bare (100) face of TiN, reaction HCOOH → O2CH* + H* (by O-H scission, with the H going to the surface's N), 1.16 nm² cell / r2SCAN+rVV10 (remark: this method missed its lab check on barriers) / Ea from the adsorbed state: 0.00 eV / ETS relative to the separated reactants: -1.17 eV
isolated neutral Ca–Zn atom pair, lowest electronic state found, relative to the separate atoms / scalar-relativistic Hartree-Fock (remark: not checked against measurements) / interatomic potential energy U(r) at r = 0.5 Å: 1120.1 eV / interatomic potential energy U(r) at r = 0.6 Å: 589.2 eV / interatomic potential energy U(r) at r = 0.7 Å: 336.7 eV / interatomic potential energy U(r) at r = 0.8 Å: 207.9 eV / interatomic potential energy U(r) at r = 0.9 Å: 135.5 eV / interatomic potential energy U(r) at r = 1 Å: 90.82 eV
HCHO adsorbed on Ru(10-11) / detailed balance with unit sticking on rev-vdW-DF2 (remark: this method missed its lab check on binding energies) / log10 k_des(200 °C) in s⁻¹: -3.0 / log10 k_des(300 °C) in s⁻¹: 0.6 / log10 k_des(400 °C) in s⁻¹: 3.1
a-In-Ga-O (cation ratio In:Ga = 1:1), Ga atom (bonded to 4 O; 2.82 Å from the defect) at interstitial H (charge -1; as a hydroxyl; nearest metals Ga at 2.5 Å, In at 2.7 Å, Ga at 2.8 Å, In at 3.1 Å and Ga at 3.3 Å) / LAK on r2SCAN geometries (remark: such values missed their lab check; a learned potential made the glass; it may ionize in a larger cell; metals trap two of the electrons, and in HSE06 such forms are almost never as stable as charge +1; includes a lasting rearrangement of the glass) / C_Q (e²qQ/h) of ⁷¹Ga: -9.0 MHz
β-Si3N4 [P63/m, No. 176], Vac_N–Vac_Si complex, on the N site with 3 Si neighbours at a mean 1.73 Å, net spin 2 μB at charge +1 and 1 μB at charge 0 / HISS (remark: the carrier changes its orbital on the way; from an extrapolated curve; such barriers missed their lab check, and real ones can be far lower) / classical hole capture barrier at charge 0 from the configuration coordinate diagram: 0.06 eV
amorphous InGaZnO4 with a low mass density of 5.24 g cm⁻³, In atom (bonded to 6 O at 2.05 to 2.56 Å), defect-free, quenched sample 5 / HSE06 on r2SCAN geometries (remark: such values missed their lab check, which had only other elements; a learned potential made the glass) / ¹¹⁵In quadrupolar coupling constant C_Q: -261 MHz
monoclinic HfO2 [P21/c], Sn on Hf's site, neutral, 1e20 defects/cm³, averaged over directions / PBEsol (partly with r2SCAN force constants) + T-matrix and Boltzmann transport (remark: the same calculation in r2SCAN missed its lab check; the host's anharmonic force constants fit less well than usual) / κL reduction at 300 K: 4.6 % / 300 K thermal resistivity rise due to defects: 3.6 m K/kW
gas-phase reaction GaH3 + H2O → GaH2(OH) + H2 / transition-state theory on ωB97M(2)//PBE0-D3(BJ) (remark: not checked against measurements; the barrier from the reactants' complex may be much higher) / log10(k′/s⁻¹), with k′ the pseudo-first-order rate constant at 100 Pa co-reactant and 200 °C: -1.8 / log10(k′/s⁻¹), with k′ the pseudo-first-order rate constant at 100 Pa co-reactant and 300 °C: -0.9 / log10(k′/s⁻¹), with k′ the pseudo-first-order rate constant at 100 Pa co-reactant and 400 °C: -0.2
isolated neutral Si–Sr atom pair, lowest electronic state found, relative to the separate atoms / scalar-relativistic PBE0 (remark: not checked against measurements) / interatomic potential energy U(r) at r = 0.2 Å: 9963.3 eV / interatomic potential energy U(r) at r = 0.25 Å: 6150.8 eV / interatomic potential energy U(r) at r = 0.3 Å: 4003.1 eV / interatomic potential energy U(r) at r = 0.35 Å: 2745.2 eV / interatomic potential energy U(r) at r = 0.4 Å: 1971.9 eV / interatomic potential energy U(r) at r = 0.45 Å: 1462.2 eV
the gas-phase dissociative electron attachment e⁻ + GeCl3(NH2) → GeCl3 + NH2⁻ / B2GP-PLYP-D3(BJ)//ωB97X-D3(BJ) (remark: not checked against measurements) / 0 K thermochemical limit for the reaction: 2.90 eV
reaction MoO2(acac)2(g) + 2 N2H4(g) → Mo(s) + 4 HCN(g) + 6 CO(g) + 9 H2(g), acac: acetylacetonate / CCSD(T) with measured sublimation enthalpies / 298 K reaction enthalpy: 8.97 eV
gas-phase dissociative ionization e⁻ + InMe2(OH2) → InMe2⁺ + H2O + 2 e⁻ / CCSD(T)//ωB97X-D3(BJ) (remark: not checked against measurements) / 0 K thermochemical limit for the reaction: 6.14 eV
V3GeC [Cmcm], r2SCAN structure, axes a < c < b / r2SCAN + SOC / ballistic conductance per unit area across the (111) plane: 0.434 ×10¹⁵ S/m²
B4 AlN with 8.33% As occupancy of the anion site, stress-free, Al48N44As4 cell / r2SCAN+rVV10 (remark: this method missed its lab check) / ε∞,⊥: 4.68 / ε∞,∥: 5.01
vacancy-compensated Ga-doped Hf0.5Zr0.5O2 in the antipolar Pbca structure, 6.25% Ga on cation sites, 1.56% V_O on O sites, clamped to the polar phase's (111) plane at -1% biaxial strain, in its own lowest orientation, one quasi-random Hf15Zr15Ga2O63 cell / r2SCAN+rVV10 / CN_eff(Ga): 5.4 / mean bond distance of Ga to its bonded neighbours: 2.006 Å / CN_eff(Hf): 6.8 / mean bond distance of Hf to its bonded neighbours: 2.126 Å / CN_eff(Zr): 6.7 / mean bond distance of Zr to its bonded neighbours: 2.135 Å
the gas-phase dissociative ionization e⁻ + GeH2Cl → GeH2 + Cl⁺ + 2 e⁻ / CCSD(T)//ωB97X-D3(BJ) (remark: not checked against measurements) / 0 K thermochemical limit for the reaction: 15.86 eV
vacuum-separated Hf0.5Zr0.5O2 (201) slab containing 5 cation planes and constructed from the antipolar orthorhombic structure (space group Pbca), indexed on a 10.0 × 5.2 × 5.1 Å cell, Hf and Zr in alternate planes, bare / r2SCAN+rVV10 (remark: not checked against measurements; it may have no barrier to the lower form; only metastable) / surface excess stress parallel to the cell edge of length 5.24 Å (positive values indicate tension): -0.73 N/m / in-plane surface stress normal to the 5.24 Å lattice vector (positive = tensile): 5.89 N/m / absolute in-plane shear surface stress parallel to the 5.24 Å cell edge: 0.06 N/m
In-Ga-Zn oxide (amorphous, 1:1:4 metal atomic ratio), O atom (neighbours Zn at 1.94 Å (which has 4 O), Zn at 1.95 Å (4 O), Zn at 2.01 Å (4 O), Zn at 2.02 Å (3 O); 2.6 Å from the defect) at an O vacancy (charge 0; the missing O was bonded to 1 In and 3 Zn; nearest metals Zn at 1.5 Å, Zn at 1.7 Å, In at 1.9 Å, Zn at 2.5 Å and Zn at 3.6 Å), 1 eV broadening, energy scale calibrated to ZnO's measured peak / LAK with a full core hole on r2SCAN geometries (remark: such values missed their lab check; a learned potential made the glass) / rising-edge energy at 0.25 Mb in the O K-edge absorption spectrum: 532.38 eV / centroid energy of the O K-edge absorption spectrum between 528 and 548 eV: 538.48 eV / E_peak of the O K-edge absorption (single peak): 535.9 eV
third transition state in the aqueous cleavage of the Si-N bond of Si(NH2)3-N(SiH3)2 (a cluster model of silicon nitride) by HF with H3PO4, 3 further explicit waters, etchant at 1 mol/L, its parts already together, associative path; at this point: Si-O forms and 2 H transfers / ωB97M-V/SMD//B3LYP-D4 / Si(central)–N(leaving) Wiberg index: 0.70 / IAO partial charge of the central Si: 1.78 e / net atomic charge of the leaving N from IAO population analysis: -1.33 e / Si-O Wiberg bond order (forming bond): 0.09
zinc-blende SiGe [F-43m, No. 216], Ga_Si–Vac_Si complex, an ordered alloy, in its lowest form at each charge / HSE06 (remark: not checked against measurements) / minimum principal component of the elastic dipole tensor for q = 0 (positive = expansive): -12.9 eV / second-largest principal component of the elastic dipole tensor for charge state 0 (positive if the defect expands the lattice): -2.5 eV / maximum eigenvalue of the elastic dipole tensor Pij for q = 0 (positive = expansive): 2.6 eV
isolated neutral Ne–Nb atom pair, lowest electronic state found, head-on collision, by centre-of-mass energy / scalar-relativistic r2SCAN (remark: not checked against measurements) / distance of closest approach at 1 eV: 1.935 Å / distance of closest approach at 3 eV: 1.717 Å / distance of closest approach at 10 eV: 1.464 Å / distance of closest approach at 30 eV: 1.203 Å / distance of closest approach at 100 eV: 0.904 Å / distance of closest approach at 300 eV: 0.680 Å
H-terminated Si(100)-(2×1), one H per dimer atom, etch step (*Ge)2(*SiH)SiH + H(g) → (*Ge)(*SiH)SiH2 + *Ge• (H• breaking the Si-Ge back bond, from the Si side; Ge in place of two of the site's Si neighbours), 1.18 nm² cell / r2SCAN+rVV10 / ZPVE correction to ΔE_rxn (product relative to separated reactants): 0.19 eV
the reaction C2* → 2 C* on Ir(211) / harmonic transition-state theory on optB88-vdW//rev-vdW-DF2 (remark: the same calculation in rev-vdW-DF2 missed its lab check on barriers) / 200 °C forward rate constant, log10(k/s⁻¹): -1.9 / 300 °C forward rate constant, log10(k/s⁻¹): 0.7 / 400 °C forward rate constant, log10(k/s⁻¹): 2.6 / log10 of the reverse reaction rate per site in s⁻¹ at unit coverages and 300 °C: 1.1
bare (110) face of RuAl, N atom (bonded to H and 2 C, and to Ru of the surface) of intact adsorbed HNEtMe, coverage 1.00 per nm² / PBEsol ΔSCF on r2SCAN+rVV10 geometries (remark: not checked against measurements) / core-level N 1s binding-energy shift (relative to N bonded to H and 2 C in gaseous HNEtMe, after adding the adsorbate-free surface's work function): 0.18 eV
methylated amorphous SiO2 (a model of SiOCH), with 2.8 Si-CH3 and 1.4 OH per nm², carrying the product of O-H* + Ru(PhEt)(Et-chd) → O-Ru(PhEt)(Et-chd·H)*, reaction Ru(PhEt)(Et-chd·H)* + H2 → Ru(Et-chd·H)(H2)* + PhEt (with further changes of bonds), 1.45 nm² cell / optB88-vdW//r2SCAN+rVV10 (remark: not checked against measurements; a lower path may exist; a structure isn't fully relaxed; an unconfirmed saddle; one patch of a glass that a learned potential made; the saddle may be that of another motion; the slab may have a lower form) / Ea from the adsorbed state: 1.21 eV / ETS relative to the separated reactants: 1.13 eV
cubic C [Fd-3m, No. 227], Na_C defect, charge +1, 2 unpaired electrons / r2SCAN (remark: rough, as its spin state depends on the k-points) / smallest eigenvalue of the on-site force-constant matrix of Na: 16.1 eV/Å² / on-site IFC of Na (intermediate axis): 17.5 eV/Å² / Na self-force constant along the stiffest principal axis: 17.5 eV/Å²
hydroxylated bixbyite In2O3(111), with 3.4 bridging OH per nm², surface In atom (bonded to 6 O; 1.2 Å below the surface's top heavy atom; one of 10 alike) / PBEsol ΔSCF on r2SCAN+rVV10 geometries (remark: its calibration, in a metal, may not carry over) / In 3d5/2 binding energy (referenced to the vacuum level, calibrated to one measured line): 448.58 eV
surface step NH3* + I* ⟶ NH2* + HI* on θ-CuAl2(001) terminated by Al / optB88-vdW//rev-vdW-DF2 (remark: the same calculation in rev-vdW-DF2 missed its lab check; the barrier may be too low, as DFT didn't follow the whole path; a lower minimum lies just before the saddle) / activation barrier from reactants adsorbed at infinite separation: 1.70 eV
Si–O scission (cluster: Si(CH3)(OH)2-OSiH3, model for: low-k SiCOH, etchant: aq. HF with H3O⁺), 3 further explicit waters, etchant at 1 mol/L, its parts already together, associative path / PBE0-D3(BJ)/SMD//B3LYP-D4 (remark: this method missed its lab check) / free energy of activation ΔG_act (25 °C, max. rise from reactants or any prior minimum): 65.0 kJ/mol / log10(k_Eyring/s⁻¹) per bond at 25 °C with 1 mol/L pre-associated etchant: 1.4
rock-salt TiN(111)–fcc Rh(111) boundary where TiN ends in a plane of N atoms, listed from the bottom up, matched at 7:9 surface cells, strained by up to 0.9%, each crystal's close-packed rows turned from the last one's by 19° / r2SCAN + Landauer transport (remark: this method missed its lab check on sharp joins of pure metals; an idealized interface; it has moments that may be an artifact) / specific resistance (resistance × area): 1.44 fΩ m² / average reflection probability for electrons incident from the lower TiN: 63.1 % / mean probability of electron backscattering into the upper Rh for incidence from that side: 77.8 % / Landauer G/A: 0.4894 ×10¹⁵ S/m²
Sr-substituted polar orthorhombic ZrO2 with Sr on 3.12% of cation sites and 1.56% of the O sites vacant to compensate it, (001) film at -3% biaxial strain, one quasi-random Zr31SrO63 cell, uniform polarization reversal with oxygen crossing the cation planes, through Pbcm / r2SCAN+rVV10 (remark: this method missed its lab check; real films switch at far lower fields) / Ec,int from the path's maximum slope, forward direction: 14.7 MV/cm / Ec (intrinsic, max. path slope, backward): 17.5 MV/cm
cubic Al [Fm-3m, No. 225], O at a vacancy trap site, vacancies in equilibrium, under 1 bar of O2, if no compound forms / RPBE on rescaled r2SCAN geometries (remark: not checked against measurements; beyond the dilute limit, so only a formal value) / log₁₀ solubility of O (O/host atomic ratio) at 100 °C: 29.4 / log₁₀ solubility of O (O/host atomic ratio) at 400 °C: 14.6 / log₁₀ solubility of O (O/host atomic ratio) at 800 °C: 7.8